| Compound | Symmetry | Theory | Total magnetic moment per atom [μ_B/atom] |
|---|---|---|---|
| CrSeS | P-3m1 | r2SCAN+rVV10 | 0.0 |
| CsNi2F6 | Fd-3m | r²SCAN | 0.3 |
| OsOCl2 | Immm | r2SCAN+rVV10 | 0.0 |
| K3Mn2O8 | R-3m | r²SCAN | 0.1 |
| Zn2InF8 | P-1 | r2SCAN+rVV10 | 0.1 |
| GaVO2 | R-3m | r²SCAN | 0.0 |
| CoNbTe2 | Cmce | r2SCAN+rVV10 | 0.0 |
| Co3N | P6322 | r²SCAN | 0.0 |
| NpOAt | P4/nmm | r2SCAN+rVV10 | 0.0 |
| Nb7S12 | C2/m | r2SCAN+rVV10 | 0.0 |
| Cr2P | P-62m | r²SCAN | 0.3 |
| Gd3YO6 | R-3 | r²SCAN | 0.0 |
| V3O5F | Pmn21 | r2SCAN+U | 0.4 |
| MnNb2S6 | C2/m | r2SCAN+rVV10 | 0.0 |
| C2/c clinoferrosilite (iron(II) metasilicate) | - | r2SCAN+U | 0.0 |
| Sr2CoOsO6 | I4/m | r²SCAN | 0.0 |